Computed values

| crystal | theory | remark | result |
|---|---|---|---|
| GeO$_{2}$ (100) (P4$_{2}$/mnm) contacted by WN (10$\bar{1}$0) (P$\bar{6}$m2), coincidence cell 2 | r2SCAN+rVV10 with HSE06 band edges | this method failed a lab check: a barrier's change between two metals on one substrate | electron barrier 0.0283 eV; hole barrier 3.72 eV |
| Mo (110) (Im$\bar{3}$m)/WB (001) (I4$_{1}$/amd) interface, coincidence cell 2 | r2SCAN+rVV10 | - | work of separation 5.73 J/m²; shortest distance across 2.25 Å; contact potential 0.0579 eV |